Computed values

Task: estimate the PET-OMAD-S (machine-learned potential) result for the Sc-Ag-Au-Al compound Sc2AgAuAl2 (P3, no. 143).
Answer: average volume per atom 18.1 Å³/atom

Task: estimate the SevenNet-l3i5 (machine-learned potential) result for the (110) surface of NaCdSbS3 (C2/c) (8.5 Å film).
Answer: surface energy 0.24 J/m2

Task: estimate the PBEsol result for the (001) surface of chromium silver sulfide Cr2AgS4 (C2/m, no. 12) (d_slab = 5.3 Å).
Answer: average nearest-neighbour interatomic distance 2.142 angstrom, slab thickness d between the centres of the outermost atoms 4.075 angstrom and shortest interatomic distance 2.049 angstrom

Q: What does LDA give for a (110)-oriented slab of Ca-Hg compound CaHg (approximately 10 Å thick, with Mg on the outermost Hg sites)?
A: The mean density of states in a window of roughly ±0.2 eV centred on E_F is 0.812 states/eV per atom.

Q: What does r²SCAN-L give for the Hf-Cr-Fe-Al compound HfCrFeAl (F-43m, no. 216)?
A: The largest atomic spin magnetic moment is 3.004 μB.

Task: estimate the rVV10 result for ZrTa2MoS8 (Pmm2) (remark: doubtful: two programs disagree under rVV10).
Answer: mean density of states in a window of roughly ±0.4 eV centred on E_F 0.484 states/eV per atom

Q: What does r2SCAN give for Mn-site Zn (Zn_Mn) in zirconium manganese germanide ZrMnGe2 (P4/nmm, no. 129) (sublattice concentration 1/8) (remark: doubtful: the reference from which the result counts may be unsound)?
A: The ΔV_atom/V_atom is 3.586 %.

Task: estimate the vdW-DF result for the (001) surface of Au-In-Sn compound Au8InSn2 (C2/m, no. 12) (d_slab = 19.3 Å) (remark: doubtful: it includes the strain energy of another functional's geometry).
Answer: surface energy 0.56 J/m2

Task: estimate the WC result for the (100) surface of lead tin telluride PbSn2Te3 (Immm, no. 71) (d_slab = 4.5 Å) (remark: doubtful: it includes the strain energy of another functional's geometry).
Answer: surface energy 0.30 J/m2

Task: estimate the PBEsol result for the Ti-Nb-Mo compound TiNb3Mo4 (Pmmm, no. 47).
Answer: mean density of states in a window of roughly ±0.4 eV centred on E_F 0.922 states/eV per atom

Q: What does mBEEF give for the (11-20) surface of Ti4C3Bi (R-3m) (6.3 Å film)?
A: The work function is 3.73 eV.

Q: What does HISS give for the neutral O vacancy (Vac_O) (site 2 of 2) in vanadium indium aluminum oxide VIn2AlO6 (R3, no. 146) (40 atoms per supercell)?
A: The computed width of the largest electronic gap close to E_F is 3.145 eV, the computed E_LUMO − E_HOMO is 3.145 eV, the net spin magnetic moment per cell is 8 μB and the largest atomic spin magnetic moment is 1.673 μB.